Simulation summary

| Formula | System | Theory | Remark | Core-level Mo 3d5/2 binding energy (from the Fermi level, calibrated to one measured line) [eV] | Core-level Mo 3d5/2 binding-energy shift (relative to the substrate's own line) [eV] |
|---|---|---|---|---|---|
| bare Mo(110) | surface Mo atom (bonded to H and 10 Mo, and to C of the adsorbate; level with the adsorbate-free surface's top heavy atom) beside reacted SiMe3(NMe2) (split into C4H12NSi (on Mo) and CH3 (on Mo)), coverage 0.89 per nm² | RPBE ΔSCF on r2SCAN+rVV10 geometries | its lab check passed, but had no case like this; other products may be lower | 227.75 | -0.14 |